formula, symmetry, case, observed, method, remark, IP [eV]
La2Si2O7, C2/m, "(110) surface, 5.7 Å film", -, hybrid DFT (HSE06), -, 6.27
InAl3N2As2, P3m1, "(11-20) surface, 3.6 Å film", -, HSE12s, doubtful: this k-mesh is coarse for a metal, 6.06
(001)-oriented Ag4TeO5 surface, No. 87, slab thickness = 7.8 Å, -, hybrid DFT (HSE06), -, 6.43
Ba3Cu2O5, -, "(010) film, about 8 Å thick (on the ordered crystal's own axes), with Pb for the outermost Ba", -, hybrid DFT (HSE06), doubtful, 4.20
CdTe (cadmium telluride), No. 62, "(010) surface plane, slab thickness = 9.5 Å", CdTe (F-43m): ionisation energy 5.7 eV, DFT-PBEsol, -, 5.13
Li2CaAg2As2 (lithium calcium silver arsenide), No. 166, "(10-11) surface plane, slab thickness = 11.2 Å", -, r2SCAN+SOC, -, 3.62
NiSe2 (nickel selenide), No. 164, "atomically thin sheet, 1L", -, DFT (LDA), -, 4.87
CdHgZn3Te5, Cm, "(010) surface, 8.8 Å film", -, HSE12s, -, 5.74
(100)-oriented BaMgAsF surface, No. 129, slab thickness = 6.5 Å, -, DFT-PBEsol, -, 3.66
(110)-oriented ordered Mg0.5Zn0.5Te surface, No. 122, slab thickness = 20.0 Å, -, PBEsol+D3(BJ), -, 5.51
CsBH4, F-43m, "(001) surface, 14.4 Å film", -, r2SCAN+D3(BJ), -, 6.69
(001)-oriented intermetallic BaCaSn surface, No. 62, slab thickness = 9.6 Å, -, HSE03, -, 2.47
LaH2I, No. 164, "atomically thin sheet, 1L", -, MS-PBEl, -, 6.15
CaOCl, -, "neutral O vacancy in a sheet, 24 atoms/cell", -, r2SCAN+D3(BJ)-ATM, -, 7.68
InSbTe3, Pnma, "sheet, 1 layer", -, DFT (LDA), -, 5.07
BaZrO3 (barium zirconium oxide), No. 167, "(10-10) surface plane, slab thickness = 6.8 Å", -, r2SCAN+D3(BJ), -, 5.73